Relaxed structures from a DFT study of interstitial O near the interface of HfO2 on Si(001)

They can include metastable forms and reference structures, such as a clean host or a free molecule. Learned potentials proposed many of the starting structures, and made any amorphous part.

A periodic cell (H4Hf39O91Si104, charge -2), relaxed in r2SCAN:
238
Lattice="10.8885 0 0 0 10.8885 0 -0.3885 -0.5417 31.6355" pbc="T T T"
O 1.422 9.404 0.146
O 6.591 9.652 0.056
O 1.242 4.186 0.29
Si 7.696 8.426 0.406
Si 0.211 10.49 0.39
Si 5.513 10.819 0.544
Si 2.433 3.082 0.562
Si 0.016 5.219 0.649
Si 5.893 4.983 0.72
Si 2.481 8.276 0.69
Si 7.529 3.205 0.774
Si 1.264 1.334 1.694
Si 9.402 9.492 1.719
Si 4.035 4.116 1.924
Si 1.205 6.79 1.948
Si 6.743 6.82 1.896
Si 4.008 9.565 1.893
Si 6.66 1.4 1.966
Si 9.365 4.068 1.965
Si 8.117 0.003 3.17
Si 2.603 0.05 3.193
Si 10.78 2.634 3.176
Si 5.339 8.16 3.239
Si 10.703 8.176 3.219
Si 5.278 2.71 3.331
Si 2.645 5.473 3.26
Si 8.098 5.513 3.318
Si 1.254 4.054 4.542
Si 1.216 9.555 4.543
Si 9.431 1.336 4.593
Si 6.681 4.114 4.614
Si 3.964 6.837 4.629
Si 6.728 9.543 4.55
Si 3.925 1.356 4.651
Si 9.438 6.841 4.673
Si 5.346 -0.008 5.935
Si 8.056 2.721 5.935
Si 10.812 5.431 5.944
Si 2.574 8.198 5.938
Si 10.769 -0.007 5.965
Si 2.579 2.737 5.979
Si 5.317 5.462 5.982
Si 8.045 8.202 5.973
Si 1.223 1.369 7.319
Si 6.69 1.364 7.317
Si 3.952 4.097 7.345
Si 9.421 4.085 7.288
Si 1.252 6.807 7.327
Si 6.682 6.838 7.318
Si 3.96 9.539 7.288
Si 9.402 9.54 7.347
Si 2.609 0.017 8.644
Si 8.06 5.459 8.63
Si 8.039 0.009 8.71
Si 5.321 2.72 8.686
Si 10.757 2.731 8.672
Si 2.602 5.461 8.719
Si 5.297 8.18 8.665
Si 10.762 8.163 8.688
Si 3.932 1.358 10.046
Si 6.707 4.119 9.996
Si 9.396 6.787 10.04
Si 1.262 9.544 10.009
Si 6.628 9.536 10.049
Si 9.412 1.388 10.052
Si 1.227 4.067 10.058
Si 3.976 6.832 10.068
Si -0.065 0.035 11.375
Si 5.271 0.014 11.43
Si 2.594 2.719 11.436
Si 8.037 2.767 11.376
Si -0.129 5.431 11.414
Si 5.334 5.428 11.387
Si 7.973 8.121 11.366
Si 2.609 8.216 11.404
Si 9.377 9.536 12.577
Si 6.558 1.522 12.696
Si 1.276 6.803 12.72
Si 4.025 4.041 12.762
Si 9.399 4.082 12.801
Si 6.655 6.755 12.811
Si 1.273 1.349 12.858
Si 3.909 9.56 12.858
Si 8.006 0.099 13.787
Si 10.677 8.145 13.931
Si 2.701 5.452 14.073
Si 5.249 8.115 14.147
Si -0.087 2.751 14.179
Si 7.999 5.364 14.203
Si 2.591 0.02 14.335
Si 5.115 2.587 14.259
Si 6.708 9.643 15.129
Si 9.27 1.338 15.299
Si 9.467 6.77 15.379
Si 1.097 9.397 15.382
Si 6.569 4.002 15.533
Si 1.373 4.128 15.485
Si 3.951 6.76 15.648
Si 3.475 0.857 16.422
Si 8.114 8.348 16.407
Si 10.331 10.581 16.532
Si 1.979 7.636 16.64
Si 0.352 5.877 16.67
Si 5.599 -0.026 16.784
Si 7.694 2.328 16.752
Si 2.901 3.054 16.987
Si 5.219 5.23 17.072
O 9.18 9.475 17.187
O 6.668 1.137 17.302
O 6.998 7.64 17.308
O 4.108 4.066 17.559
O 2.729 0.179 17.775
H 8.396 2.881 17.938
O 10.58 0.41 17.995
H 2.113 8.076 18.046
O 5.219 9.814 18.014
O -0.027 5.405 18.171
O 2.292 2.745 18.49
O 5.794 5.763 18.518
Hf 5.974 8.019 19.014
Hf 1.099 1.288 19.327
Hf 9.254 10.187 19.299
O 7.743 8.933 19.412
O 3.875 7.886 19.535
Hf 3.582 10.034 19.512
O 10.604 2.742 19.73
O 1.52 10.137 19.657
O 8.059 0.832 19.824
Hf 10.12 4.77 19.887
O 8.591 6.108 19.858
O 4.268 1.078 19.952
O 5.927 3.007 19.983
Hf 3.878 3.196 20.128
O 10.099 8.68 20.316
Hf 6.812 4.942 20.387
O 8.482 3.717 20.533
O 2.44 4.608 20.51
O 5.431 9.738 20.567
Hf 6.208 0.888 20.703
O 6.499 7.125 20.747
O 10.464 0.338 20.765
O 2.04 1.939 21.037
O 4.789 5.059 21
Hf 3.305 6.609 21.08
Hf 8.375 7.8 21.155
Hf 9.221 1.969 21.277
O 0.261 5.208 21.52
Hf 0.837 9.52 21.483
O 1.483 7.577 21.59
O 2.933 10.076 21.586
O 7.576 9.859 21.879
O 7.318 1.916 22.099
O 3.984 2.893 22.195
Hf 1.625 3.766 22.249
O 4.384 7.639 22.302
O 6.869 4.934 22.444
O 9.088 6.299 22.438
O -0.269 2.774 22.538
O 5.248 0.496 22.607
Hf 3.204 0.872 22.642
Hf 5.653 9.091 22.651
O 3.014 5.407 22.923
O 10.106 8.665 22.857
Hf 0.111 6.703 22.976
Hf 4.991 4.498 23.161
O 0.994 -0.339 23.302
O 7.356 7.933 23.256
O 9.152 0.732 23.42
O 1.997 2.197 23.642
Hf 8.566 9.706 23.694
Hf 6.8 1.476 24.001
O 0.825 4.991 24.036
Hf 7.771 5.982 23.993
Hf 0.168 1.432 24.054
O 6.032 3.234 24.301
O 1.599 7.674 24.34
O 3.279 -0.271 24.43
O 6.602 10.351 24.429
O 5.659 5.957 24.495
O 4.929 8.552 24.713
O 9.897 6.614 24.839
Hf 2.591 5.931 24.907
O 3.629 4.166 25.081
O 8.5 4.388 25.186
Hf 1.622 9.558 25.174
O 0.191 2.814 25.515
O 5.096 1.36 25.551
Hf 10.461 4.758 25.739
O 8.797 9.574 25.694
O 0.712 0.375 25.794
O 7.951 1.487 25.753
Hf 4.799 10.273 25.783
O 7.591 6.985 25.859
Hf 5.611 7.237 26.066
Hf 4.301 2.94 26.43
O 1.365 5.566 26.509
O 3.608 6.766 26.484
Hf 9.363 7.736 26.541
O 0.299 8.688 26.697
O 3.057 9.416 26.689
Hf 7.728 3.268 26.8
O 5.867 4.157 26.871
O 6.184 9.188 27.023
Hf 7.959 -0.134 27.265
Hf 0.419 1.792 27.333
O 9.711 3.342 27.335
O 2.427 2.658 27.354
O 9.865 5.958 27.5
O 4.433 0.335 27.902
O 9.78 0.446 27.851
O 7.078 1.711 28.01
Hf 2.221 6.574 28.063
O 6.004 6.741 28.128
O 8.854 8.847 28.209
O 1.393 0.17 28.526
Hf 3.059 9.863 28.619
O 7.77 4.339 28.71
O 3.592 5.262 28.712
Hf -0.124 9.674 28.657
O 4.668 2.943 28.757
Hf 5.785 4.874 28.851
O 1.618 8.383 28.928
Hf 9.998 4.58 29.004
O 6.931 -0.437 29.137
O 0.448 2.921 29.097
Hf 5.589 1.151 29.248
Hf 2.42 3.577 29.169
O 1.117 5.307 29.175
Hf 6.385 8.494 29.154
O 4.439 8.652 29.39
O 7.499 7.406 30.508
O 10.217 10.196 30.512
O 2.745 2.398 30.742
O 4.676 0.22 30.845
O 5.402 4.846 30.793
O 9.761 5.086 30.92
H 7.372 2.287 30.951
H 2.741 7.045 31.174

A periodic cell (H4Hf39O91Si104, charge -2), relaxed in r2SCAN:
238
Lattice="10.8885 0 0 0 10.8885 0 -0.3885 -0.5417 31.6355" pbc="T T T"
O 1.336 9.35 0.151
O 1.189 4.145 0.275
Si 7.647 8.385 0.392
Si 0.164 10.48 0.382
Si 5.371 10.711 0.43
Si 2.409 3.078 0.544
Si 10.871 5.196 0.64
Si 7.443 3.184 0.734
Si 5.829 4.981 0.719
Si 2.398 8.222 0.688
Si 1.23 1.319 1.667
Si 9.33 9.489 1.691
Si 6.532 1.346 1.844
Si 9.299 4.04 1.917
Si 3.971 4.12 1.925
Si 6.691 6.803 1.895
Si 3.926 9.513 1.876
Si 1.135 6.756 1.964
Si 8.012 -0.008 3.109
Si 10.72 2.614 3.134
Si 2.543 0.027 3.17
Si 5.277 8.137 3.226
Si 10.625 8.164 3.199
Si 5.212 2.672 3.281
Si 2.58 5.455 3.271
Si 8.045 5.481 3.293
Si 9.348 1.322 4.537
Si 1.177 4.031 4.524
Si 1.148 9.539 4.518
Si 6.656 9.533 4.525
Si 3.861 1.334 4.623
Si 6.617 4.079 4.572
Si 3.9 6.825 4.621
Si 9.371 6.822 4.652
Si 5.277 -0.023 5.916
Si 10.688 -0.018 5.922
Si 2.508 2.713 5.949
Si 7.995 2.706 5.902
Si 5.256 5.437 5.949
Si 10.744 5.417 5.926
Si 2.507 8.189 5.92
Si 7.974 8.187 5.944
Si 1.146 1.352 7.291
Si 6.625 1.355 7.283
Si 3.877 4.083 7.305
Si 9.348 4.075 7.266
Si 1.184 6.798 7.303
Si 6.615 6.818 7.289
Si 3.893 9.525 7.275
Si 9.333 9.529 7.313
Si 2.533 0.002 8.626
Si 5.254 2.719 8.641
Si 10.688 2.724 8.646
Si 7.993 5.454 8.617
Si 5.235 8.159 8.645
Si 7.968 0 8.675
Si 2.535 5.449 8.686
Si 10.688 8.153 8.658
Si 3.874 1.363 9.998
Si 9.33 1.385 10.018
Si 1.149 4.077 10.028
Si 6.615 4.12 9.971
Si 3.906 6.813 10.044
Si 9.326 6.791 10.027
Si 1.178 9.53 9.988
Si 6.575 9.519 10.021
Si 10.723 0.019 11.341
Si 7.962 2.784 11.336
Si 5.21 0.007 11.374
Si 2.519 2.711 11.375
Si 5.27 5.433 11.391
Si 10.688 5.439 11.405
Si 7.918 8.126 11.371
Si 2.53 8.188 11.372
Si 6.58 1.433 12.649
Si 9.307 9.542 12.61
Si 3.892 4.063 12.729
Si 1.225 6.783 12.729
Si 1.164 1.37 12.769
Si 9.31 4.085 12.773
Si 6.583 6.779 12.82
Si 3.852 9.547 12.777
Si 8.034 0.149 13.898
Si 10.669 8.18 13.935
Si 5.23 2.706 14.118
Si 10.644 2.686 14.116
Si 2.626 5.454 14.129
Si 5.165 8.153 14.135
Si 2.499 0.025 14.191
Si 7.953 5.399 14.213
Si 6.623 9.691 15.14
Si 9.073 1.562 15.447
Si 1.136 4.099 15.407
Si 9.42 6.829 15.396
Si 1.043 9.49 15.421
Si 3.886 1.396 15.591
Si 6.473 4.083 15.571
Si 3.935 6.781 15.663
Si 8.075 8.431 16.393
Si 10.248 -0.131 16.482
Si 1.942 7.67 16.601
Si 0.298 5.907 16.673
Si 5.453 0.001 16.789
Si 2.716 3.099 16.842
Si 5.006 5.046 17.221
O 9.13 9.586 17.156
O 3.391 4.548 17.277
O 7.02 7.682 17.334
Si 6.717 2.71 17.441
O 6.466 1.077 17.547
O 10.644 0.422 18.005
H 2.103 8.06 18.026
O 4.936 9.818 17.952
O 5.303 3.385 18.068
O 0.001 5.422 18.198
O 2.43 2.365 18.304
H 7.876 3.054 18.299
O 5.659 5.827 18.549
Hf 5.984 7.934 19.009
Hf 9.268 10.21 19.256
Hf 1.053 1.364 19.414
O 7.748 8.96 19.427
O 1.724 10.267 19.538
O 3.909 7.853 19.594
Hf 3.715 9.947 19.706
O 10.638 2.811 19.773
O 8.633 6.109 19.848
O 8.155 0.867 19.914
Hf 10.19 4.82 19.943
O 4.402 1.011 19.986
Hf 4.088 3.103 20.079
O 10.161 8.721 20.26
O 6.099 2.892 20.404
O 2.587 4.477 20.451
Hf 6.904 4.917 20.482
O 8.597 3.757 20.716
O 6.577 7.085 20.746
O 5.506 9.658 20.654
O 10.548 0.34 20.765
Hf 6.339 0.814 20.853
O 4.886 5.024 21.036
O 2.112 1.881 21.068
Hf 3.366 6.545 21.091
Hf 8.441 7.816 21.129
Hf 9.296 1.971 21.386
O 0.444 5.225 21.513
Hf 0.895 9.551 21.457
O 1.553 7.607 21.56
O 2.982 10.02 21.65
O 7.62 9.894 21.918
O 4.022 2.877 22.225
Hf 1.774 3.723 22.235
O 7.456 1.838 22.281
O 4.458 7.582 22.318
O 9.192 6.294 22.403
O 6.951 4.902 22.515
O -0.133 2.771 22.566
O 5.296 0.451 22.688
Hf 3.26 0.847 22.699
Hf 5.723 9.03 22.739
O 10.197 8.68 22.807
O 3.073 5.396 22.914
Hf 0.21 6.711 22.962
Hf 5.043 4.482 23.181
O 7.453 7.914 23.233
O 1.111 -0.328 23.292
O 9.353 0.673 23.419
O 2.115 2.194 23.7
Hf 8.661 9.712 23.704
Hf 7.887 5.981 24.007
Hf 0.283 1.43 24.092
Hf 6.806 1.443 24.127
O 0.905 5.007 24.056
O 1.673 7.694 24.33
O 5.968 3.194 24.408
O 3.361 -0.301 24.483
O 5.772 5.936 24.515
O 6.71 10.312 24.48
O 9.976 6.621 24.828
O 5.006 8.527 24.75
Hf 2.649 5.96 24.921
O 3.685 4.212 25.072
O 8.583 4.382 25.219
Hf 1.715 9.55 25.229
O 0.295 2.824 25.545
O 5.168 1.289 25.63
Hf 10.561 4.768 25.749
O 8.912 9.578 25.704
O 0.808 0.37 25.819
O 8.046 1.486 25.773
O 7.696 7.01 25.842
Hf 4.835 10.223 25.88
Hf 5.715 7.195 26.085
Hf 4.426 2.974 26.369
O 1.448 5.625 26.538
O 3.697 6.789 26.479
Hf 9.462 7.738 26.555
O 0.399 8.673 26.727
O 3.103 9.439 26.783
Hf 7.846 3.256 26.854
O 5.979 4.151 26.898
O 6.272 9.147 27.058
Hf 8.054 -0.176 27.298
O 2.562 2.66 27.339
Hf 0.528 1.794 27.356
O 9.818 3.346 27.364
O 9.938 5.957 27.507
O 4.543 0.277 27.942
O 9.866 0.459 27.852
O 7.147 1.665 28.022
Hf 2.37 6.637 28.094
O 6.154 6.689 28.114
O 8.947 8.86 28.209
O 1.479 0.188 28.565
O 7.864 4.293 28.748
O 3.716 5.259 28.663
Hf -0.028 9.685 28.678
O 4.778 2.918 28.792
Hf 3.161 9.893 28.786
Hf 5.893 4.85 28.883
Hf 10.144 4.599 29.012
O 1.678 8.423 28.998
O 0.582 2.946 29.091
Hf 2.557 3.591 29.146
O 6.984 -0.483 29.19
O 1.248 5.338 29.18
Hf 6.395 8.446 29.162
Hf 5.679 1.127 29.27
O 4.42 8.414 29.262
O 7.51 7.353 30.506
O 10.222 10.228 30.498
O 4.456 -0.038 30.647
O 2.798 2.43 30.757
O 5.378 4.872 30.798
H 7.268 2.301 30.891
O 9.794 5.122 30.896
H 2.667 6.994 31.177
O 6.102 9.021 31.603

A periodic cell (H4Hf39O91Si104, charge -2), relaxed in r2SCAN:
238
Lattice="10.8885 0 0 0 10.8885 0 -0.3885 -0.5417 31.6355" pbc="T T T"
O 1.3 9.386 0.138
O 1.162 4.183 0.288
Si 7.631 8.429 0.375
Si 0.119 10.506 0.358
Si 5.348 10.76 0.396
Si 2.38 3.112 0.537
Si 10.842 5.236 0.629
Si 7.419 3.217 0.724
Si 5.802 5.008 0.705
Si 2.365 8.259 0.667
Si 1.191 1.35 1.645
Si 9.301 9.524 1.692
Si 6.503 1.382 1.832
Si 3.898 9.554 1.846
Si 9.269 4.079 1.905
Si 3.945 4.151 1.92
Si 6.661 6.839 1.874
Si 1.107 6.795 1.953
Si 7.978 0.026 3.101
Si 2.509 0.057 3.148
Si 10.687 2.647 3.12
Si 5.243 8.172 3.203
Si 10.596 8.195 3.193
Si 5.183 2.702 3.273
Si 2.55 5.489 3.258
Si 8.009 5.515 3.28
Si 9.314 1.355 4.527
Si 1.148 4.062 4.509
Si 1.119 9.57 4.508
Si 6.622 9.561 4.511
Si 3.828 1.36 4.607
Si 6.588 4.109 4.565
Si 9.338 6.849 4.641
Si 3.87 6.858 4.607
Si 5.243 0.002 5.903
Si 10.655 0.01 5.91
Si 2.478 2.743 5.932
Si 7.96 2.734 5.899
Si 10.712 5.442 5.914
Si 5.221 5.465 5.939
Si 2.475 8.216 5.912
Si 7.939 8.213 5.931
Si 1.115 1.384 7.272
Si 6.588 1.376 7.278
Si 3.847 4.103 7.298
Si 9.321 4.098 7.26
Si 1.151 6.821 7.296
Si 6.583 6.844 7.279
Si 3.863 9.55 7.266
Si 9.299 9.554 7.302
Si 2.5 0.034 8.604
Si 5.215 2.734 8.645
Si 10.661 2.744 8.639
Si 7.958 5.473 8.603
Si 5.205 8.184 8.639
Si 10.654 8.178 8.65
Si 7.934 0.02 8.669
Si 2.501 5.466 8.678
Si 3.826 1.374 10.007
Si 9.303 1.403 10.009
Si 1.119 4.092 10.03
Si 6.592 4.131 9.961
Si 3.876 6.827 10.029
Si 9.284 6.812 10.013
Si 6.541 9.544 10.024
Si 1.149 9.571 9.964
Si 10.69 0.039 11.338
Si 7.938 2.792 11.334
Si 2.504 8.23 11.33
Si 5.166 0.022 11.387
Si 2.481 2.727 11.4
Si 5.25 5.449 11.373
Si 10.644 5.456 11.387
Si 7.88 8.137 11.369
Si 6.545 1.455 12.649
Si 9.284 9.548 12.598
Si 3.897 4.07 12.725
Si 1.178 6.842 12.658
Si 1.123 1.372 12.799
Si 9.267 4.111 12.777
Si 6.544 6.789 12.823
Si 3.828 9.527 12.787
Si 7.867 0.016 13.872
Si 10.621 8.173 13.932
Si 2.589 5.519 14.006
Si 10.644 2.775 14.142
Si 2.492 0.016 14.191
Si 5.231 2.733 14.157
Si 7.908 5.423 14.219
Si 5.192 8.188 14.174
Si 9.107 1.382 15.31
Si 6.399 9.836 15.307
Si 1.173 4.263 15.351
Si 9.324 6.884 15.416
Si 1.041 9.458 15.391
Si 3.862 1.397 15.566
Si 3.829 6.797 15.598
Si 6.495 4.108 15.662
Si 7.9 8.476 16.383
Si 10.234 -0.251 16.488
Si 2.693 3.1 16.705
Si 0.223 5.955 16.679
Si 1.901 7.68 16.657
Si 7.581 2.382 16.852
Si 4.958 5.275 17.14
O 9.063 9.553 17.14
Si 5.077 0.475 17.407
O 6.931 7.68 17.387
O 6.516 1.288 17.484
O 3.817 4.083 17.495
O 1.767 2.404 17.822
O 10.606 0.341 17.978
H 8.401 2.933 17.961
H 2.156 8.088 18.057
O -0.038 5.362 18.17
O 5.124 9.863 18.191
O 4.087 1.115 18.641
O 5.49 5.898 18.574
Hf 5.927 8.012 19.096
Hf 9.299 10.167 19.237
Hf 1.068 1.356 19.308
O 7.736 8.976 19.483
O 1.798 10.238 19.524
O 6.061 3.298 19.679
O 8.594 6.095 19.745
O 3.9 7.959 19.699
O 10.582 2.745 19.77
O 8.186 0.849 19.889
Hf 10.159 4.76 19.918
Hf 3.786 10.25 19.885
O 10.274 8.633 20.017
Hf 4.21 2.999 20.241
O 2.789 4.477 20.415
Hf 6.902 4.928 20.508
O 2.25 2.046 20.742
O 8.569 3.737 20.682
O 10.575 0.267 20.774
O 5.521 9.5 20.832
O 6.607 7.15 20.934
O 4.7 0.985 20.99
Hf 8.618 7.712 21.048
Hf 6.648 0.347 21.096
Hf 3.407 6.479 21.059
Hf 9.313 1.982 21.337
O 4.996 5.024 21.269
O 0.56 5.081 21.399
Hf 0.952 9.46 21.356
O 1.624 7.517 21.486
O 2.834 10.226 21.795
O 7.964 9.825 21.903
O 7.372 1.865 22.178
Hf 1.859 3.599 22.166
O 9.265 6.068 22.274
O 4.086 2.873 22.393
O 10.246 8.358 22.411
O -0.113 2.72 22.54
O 4.328 7.497 22.466
O 7.051 4.706 22.592
Hf 5.864 8.597 22.729
O 3.061 5.293 22.904
Hf 0.298 6.532 22.869
Hf 3.723 0.776 22.974
O 5.79 -0.044 23.136
Hf 5.146 4.416 23.309
O 7.754 7.896 23.28
O 9.21 0.775 23.423
O 2.053 1.821 23.42
Hf 9.195 9.625 23.539
O 0.471 10.187 23.519
O 0.929 4.899 24.029
Hf 7.974 5.923 23.965
Hf 0.247 1.396 24.12
Hf 7.199 1.398 24.206
O 1.63 7.579 24.277
O 3.262 10.118 24.327
O 5.828 5.996 24.428
O 6.163 2.999 24.591
O 10.003 6.621 24.737
O 5.411 8.643 24.742
Hf 2.678 5.917 24.874
O 3.777 4.177 25.087
O 4.256 1.302 25.154
O 8.659 4.386 25.173
Hf 1.601 9.434 25.233
O 0.392 2.822 25.511
O 8.863 9.521 25.488
O 6.58 0.14 25.662
Hf -0.276 4.757 25.732
O 0.916 0.391 25.828
O 8.491 1.658 25.764
Hf 4.715 10.259 25.806
O 7.715 6.864 25.875
Hf 5.768 7.189 26.143
Hf 4.375 2.856 26.37
O 3.725 6.83 26.379
O 1.493 5.623 26.507
Hf 9.421 7.708 26.512
O 0.352 8.645 26.72
Hf 7.858 3.316 26.808
O 3.045 9.4 26.799
O 5.949 4.148 26.897
O 6.13 9.011 27.136
Hf 7.954 -0.158 27.154
O 9.871 3.411 27.325
Hf 0.501 1.798 27.354
O 2.538 2.711 27.354
O 9.97 5.987 27.469
O 4.477 0.376 27.822
O 9.845 0.457 27.783
O 7.055 1.706 27.859
Hf 2.391 6.683 28.056
O 8.891 8.888 28.088
O 6.14 6.67 28.162
O 1.428 0.211 28.583
O 3.714 5.308 28.642
Hf -0.109 9.714 28.645
O 7.889 4.303 28.719
Hf 3.099 9.914 28.738
O 4.745 2.936 28.814
Hf 5.891 4.822 28.862
Hf 10.154 4.636 28.99
O 1.633 8.453 28.973
O 6.942 -0.45 29.098
O 0.568 2.983 29.099
Hf 2.544 3.644 29.143
O 1.25 5.394 29.148
Hf 5.649 1.138 29.186
Hf 6.316 8.467 29.158
O 4.339 8.432 29.288
O 7.516 7.411 30.497
O 10.147 10.224 30.478
O 4.464 0.011 30.602
O 2.77 2.472 30.757
O 5.351 4.882 30.784
H 7.245 2.331 30.883
O 9.785 5.161 30.879
H 2.63 7.022 31.162
O 6.082 9.065 31.59

A periodic cell (H4Hf39O91Si104, charge +1, net moment 1 μB), relaxed in r2SCAN:
238
Lattice="10.8885 0 0 0 10.8885 0 -0.3885 -0.5417 31.6355" pbc="T T T"
O 1.325 9.356 0.161
O 1.184 4.149 0.282
Si 7.642 8.388 0.39
Si 0.155 10.486 0.39
Si 5.362 10.713 0.424
Si 2.403 3.08 0.536
Si 10.863 5.197 0.64
Si 7.442 3.186 0.726
Si 5.826 4.98 0.716
Si 2.39 8.223 0.675
Si 1.226 1.323 1.662
Si 9.324 9.49 1.69
Si 6.529 1.348 1.833
Si 9.294 4.038 1.914
Si 3.968 4.119 1.918
Si 6.687 6.802 1.891
Si 3.921 9.509 1.867
Si 1.133 6.757 1.956
Si 8.006 -0.007 3.099
Si 10.719 2.613 3.129
Si 2.539 0.026 3.157
Si 5.272 8.134 3.217
Si 10.622 8.164 3.188
Si 5.21 2.671 3.269
Si 2.579 5.455 3.26
Si 8.042 5.479 3.285
Si 9.34 1.323 4.522
Si 1.174 4.034 4.508
Si 1.143 9.542 4.5
Si 6.65 9.534 4.508
Si 3.854 1.335 4.601
Si 6.612 4.08 4.557
Si 3.895 6.825 4.607
Si 9.367 6.823 4.634
Si 5.268 -0.022 5.895
Si 10.684 -0.019 5.908
Si 2.508 2.714 5.934
Si 7.988 2.706 5.892
Si 5.253 5.434 5.937
Si 10.741 5.417 5.91
Si 2.501 8.191 5.906
Si 7.97 8.185 5.929
Si 9.343 4.08 7.243
Si 3.886 9.531 7.25
Si 1.139 1.359 7.264
Si 6.605 1.357 7.257
Si 3.873 4.082 7.287
Si 1.175 6.803 7.28
Si 6.61 6.819 7.268
Si 9.325 9.53 7.291
Si 2.527 0.007 8.604
Si 7.948 -0.002 8.646
Si 5.248 2.715 8.64
Si 10.685 2.73 8.626
Si 7.988 5.452 8.603
Si 5.232 8.165 8.622
Si 10.684 8.155 8.647
Si 2.529 5.451 8.664
Si 3.856 1.36 9.985
Si 9.305 1.39 9.962
Si 1.145 4.085 10.002
Si 6.617 4.116 9.956
Si 3.903 6.816 10.003
Si 9.319 6.791 10.005
Si 1.176 9.541 9.959
Si 6.568 9.52 9.999
Si 10.684 0.028 11.285
Si 7.976 2.777 11.329
Si 2.536 8.192 11.34
Si 5.198 -0.003 11.366
Si 2.508 2.723 11.368
Si 5.269 5.444 11.36
Si 10.687 5.442 11.391
Si 7.909 8.12 11.357
Si 6.554 1.448 12.615
Si 9.316 9.533 12.57
Si 1.095 1.386 12.703
Si 3.902 4.081 12.697
Si 1.219 6.808 12.685
Si 9.309 4.099 12.767
Si 6.579 6.769 12.803
Si 3.842 9.534 12.763
Si 7.968 0.079 13.834
Si 10.669 8.181 13.931
Si 2.418 0.031 14.072
Si 5.245 2.742 14.101
Si 10.709 2.778 14.145
Si 2.617 5.467 14.082
Si 5.176 8.136 14.146
Si 7.949 5.393 14.21
Si 6.676 9.6 15.162
Si 9.234 1.359 15.311
Si 3.691 1.509 15.386
Si 9.449 6.796 15.369
Si 1.094 9.461 15.39
Si 1.203 4.211 15.473
Si 6.562 4.024 15.613
Si 3.898 6.763 15.631
Si 8.114 8.338 16.43
O 4.287 0.489 16.529
Si 10.312 -0.274 16.563
Si 0.29 5.954 16.729
Si 1.97 7.685 16.655
Si 7.686 2.305 16.817
Si 2.761 3.098 16.847
Si 5.71 -0.159 16.934
Si 5.106 5.217 17.107
O 9.166 9.491 17.183
O 7.032 7.576 17.322
O 6.712 1.072 17.365
O 3.948 4.072 17.513
O 10.606 0.391 18.031
H 8.383 2.887 17.989
H 2.188 8.149 18.044
O 5.268 9.728 18.137
O 2.268 2.315 18.183
O -0.017 5.434 18.221
O 5.716 5.731 18.534
Hf 6.03 7.903 19.056
Hf 9.262 10.191 19.328
O 7.766 8.916 19.426
Hf 1.044 1.367 19.462
O 3.95 7.839 19.598
O 1.73 10.269 19.551
Hf 3.734 9.948 19.749
O 10.613 2.807 19.79
O 8.118 0.858 19.895
O 4.395 1.015 19.923
O 8.598 6.103 19.853
O 6.027 2.99 20.038
Hf 10.145 4.823 19.976
Hf 4.01 3.132 20.275
O 10.163 8.704 20.309
O 2.535 4.52 20.496
Hf 6.879 4.908 20.5
O 8.555 3.74 20.697
O 5.513 9.677 20.72
O 10.527 0.342 20.784
Hf 6.295 0.818 20.814
O 6.56 7.076 20.8
O 2.15 1.944 21.061
O 4.861 5.019 21.096
Hf 3.373 6.579 21.162
Hf 8.424 7.821 21.195
Hf 9.25 1.966 21.401
O 0.385 5.255 21.539
Hf 0.896 9.55 21.486
O 1.562 7.616 21.592
O 2.989 10.034 21.653
O 7.673 9.883 21.895
O 7.343 1.901 22.203
O 4.114 2.83 22.278
Hf 1.689 3.785 22.289
O 9.174 6.313 22.424
O 4.448 7.624 22.367
O 6.948 4.887 22.536
O -0.182 2.797 22.564
O 5.276 0.437 22.688
Hf 3.232 0.827 22.776
Hf 5.735 9.067 22.79
O 3.064 5.392 22.949
O 10.219 8.71 22.853
Hf 0.195 6.742 23.008
O 1.114 -0.268 23.269
Hf 5.054 4.502 23.264
O 7.465 7.944 23.263
O 9.277 0.746 23.399
O 2.077 2.238 23.686
Hf 8.664 9.741 23.731
Hf 7.879 5.99 24.036
Hf 0.25 1.456 24.103
Hf 6.802 1.462 24.113
O 0.89 5.018 24.065
O 1.666 7.706 24.357
O 3.328 -0.283 24.517
O 6.031 3.23 24.457
O 5.766 5.978 24.526
O 6.724 10.327 24.457
O 9.966 6.639 24.848
O 4.997 8.57 24.78
Hf 2.646 5.971 24.961
O 3.701 4.221 25.106
O 8.582 4.4 25.221
Hf 1.687 9.549 25.288
O 5.149 1.308 25.598
O 0.29 2.84 25.553
O 8.916 9.598 25.718
O 0.757 0.375 25.809
O 8.034 1.491 25.769
Hf 10.549 4.781 25.776
O 7.685 7.023 25.861
Hf 4.812 10.251 25.92
Hf 5.706 7.231 26.115
Hf 4.418 2.973 26.421
O 3.688 6.814 26.498
O 1.44 5.637 26.555
Hf 9.442 7.751 26.585
Hf 7.823 3.272 26.844
O 0.39 8.677 26.758
O 3.083 9.463 26.809
O 5.965 4.182 26.911
O 6.268 9.182 27.066
Hf 8.044 -0.15 27.311
Hf 0.51 1.808 27.373
O 2.542 2.677 27.351
O 9.799 3.359 27.363
O 9.924 5.968 27.517
O 4.522 0.31 27.948
O 9.85 0.478 27.872
O 7.113 1.684 28.008
Hf 2.355 6.659 28.124
O 6.15 6.72 28.127
O 8.926 8.879 28.227
O 1.461 0.207 28.568
O 7.853 4.305 28.75
O 3.701 5.283 28.683
Hf -0.042 9.705 28.7
O 4.762 2.941 28.783
Hf 3.15 9.919 28.826
Hf 5.888 4.878 28.887
Hf 10.113 4.607 29.022
O 1.673 8.451 29.028
O 0.559 2.964 29.099
O 6.97 -0.45 29.205
Hf 2.535 3.616 29.155
O 1.225 5.358 29.192
Hf 6.398 8.473 29.179
Hf 5.666 1.154 29.279
O 4.419 8.441 29.265
O 7.509 7.358 30.509
O 10.205 10.247 30.515
O 4.434 -0.031 30.65
O 2.792 2.434 30.753
O 5.367 4.876 30.802
H 7.275 2.307 30.886
O 9.771 5.126 30.91
H 2.659 6.997 31.164
O 6.098 9.026 31.602
